{"formula": "F-bearing amorphous SiO2, rearranged", "case": "one impact of a neutral 25 eV Ar atom, incident along the normal, aimed at a point 0.1 Å from the highest atom, which is F, on a line that passes 0.10 Å from F 0.8 Å above the top and 1.02 Å from Si 0.4 Å below the top, slab at 0 K, depths below the host's highest atom, negative above it", "xc": "r2SCAN molecular dynamics", "remark": "the total energy wasn't well conserved; one trajectory, not a mean; a learned potential made the glass", "kinetic energy of the impinging particle at a simulation time of 109.3 fs [eV]": 0.66, "kinetic energy of the impinging particle at a simulation time of 309.9 fs [eV]": 0.76, "kinetic energy of the impinging particle at a simulation time of 513.9 fs [eV]": 0.32, "kinetic energy of the impinging particle at a simulation time of 708.9 fs [eV]": 0.56, "kinetic energy of the impinging particle at a simulation time of 945.9 fs [eV]": 0.54}
{"formula": "GaN(0001), with three Cl for every four top Ga atoms", "case": "one impact of a neutral 50 eV Ar atom, incident along the normal, on a line that passes 1.65 Å from Cl 1.8 Å above the top and 1.91 Å from Cl 1.8 Å above the top, slab at 0 K, depths below the host's highest atom, negative above it", "xc": "r2SCAN molecular dynamics", "remark": "the total energy wasn't well conserved; one trajectory, not a mean", "kinetic energy of the impinging particle at a simulation time of 29.9 fs [eV]": 7.09, "kinetic energy of the impinging particle at a simulation time of 56.2 fs [eV]": 1.86, "kinetic energy of the impinging particle at a simulation time of 101.9 fs [eV]": 1.68, "kinetic energy of the impinging particle at a simulation time of 166.7 fs [eV]": 1.86, "kinetic energy of the impinging particle at a simulation time of 206 fs [eV]": 2.31}
{"formula": "free monolayer of h-BN", "case": "one impact of a neutral 25 eV Cl atom, incident along the normal, on a line that passes 0.71 Å from B at the top and 0.73 Å from N at the top, slab at 0 K, depths below the host's highest atom, negative above it", "xc": "r2SCAN molecular dynamics", "remark": "one trajectory, not a mean", "kinetic energy of the impinging particle at a simulation time of 0.8 fs [eV]": 25.27, "kinetic energy of the impinging particle at a simulation time of 6.1 fs [eV]": 25.37, "kinetic energy of the impinging particle at a simulation time of 11.5 fs [eV]": 24.94, "kinetic energy of the impinging particle at a simulation time of 16.9 fs [eV]": 20.46, "kinetic energy of the impinging particle at a simulation time of 22 fs [eV]": 8.75, "kinetic energy of the impinging particle at a simulation time of 25.2 fs [eV]": 3.60}
{"formula": "Mo(110), with half a layer of O in threefold hollows (2×1)", "case": "one impact of a neutral 50 eV Ar atom, incident at 55° from the normal, on a line that passes 1.28 Å from O 1.1 Å above the top and 1.56 Å from Mo at the top, slab at 0 K, depths below the host's highest atom, negative above it", "xc": "r2SCAN molecular dynamics", "remark": "one trajectory, not a mean", "kinetic energy of the impinging particle at a simulation time of 26.8 fs [eV]": 39.55, "kinetic energy of the impinging particle at a simulation time of 31.5 fs [eV]": 39.34, "kinetic energy of the impinging particle at a simulation time of 50.7 fs [eV]": 30.50, "kinetic energy of the impinging particle at a simulation time of 61.7 fs [eV]": 22.01, "kinetic energy of the impinging particle at a simulation time of 80.2 fs [eV]": 24.41, "kinetic energy of the impinging particle at a simulation time of 104 fs [eV]": 24.74}
{"formula": "pristine monoclinic HfO2(-111)", "case": "one impact of a neutral 25 eV Ar atom, incident at 55° from the normal, on a line that passes 1.80 Å from Hf 1.2 Å below the top and 1.58 Å from O 0.4 Å below the top, slab at 0 K, depths below the host's highest atom, negative above it", "xc": "r2SCAN molecular dynamics", "remark": "one trajectory, not a mean", "kinetic energy of the impinging particle at a simulation time of 36.8 fs [eV]": 20.34, "kinetic energy of the impinging particle at a simulation time of 43.3 fs [eV]": 19.16, "kinetic energy of the impinging particle at a simulation time of 63.8 fs [eV]": 10.06, "kinetic energy of the impinging particle at a simulation time of 89.1 fs [eV]": 6.41, "kinetic energy of the impinging particle at a simulation time of 112.7 fs [eV]": 6.58, "kinetic energy of the impinging particle at a simulation time of 147 fs [eV]": 6.48}